Computed values

hybrid DFT (HSE06) run on As_Ga near the HfO₂/GaAs(110) interface, distance 7.1 Å into GaAs from interface 2, (110) lower face of GaAs meeting HfO₂, site coordinated by 4 As (remark: one site in one model; one charge is only metastable; this method missed its lab check; includes rebonding) finished: vertical CTL from q = -1 to q = -2 with respect to the GaAs VBM = 1.88 eV, Franck-Condon shift in the final state of the -1 → -2 charge transition = 0.54 eV, vertical CTL from q = -2 to q = -1 with respect to the GaAs VBM = 0.70 eV, Franck-Condon shift in the final state of the -2 → -1 charge transition = 0.65 eV, mass-weighted atomic displacement on charge capture or emission, ΔQ (-1/-2) = 19.6 amu^½ Å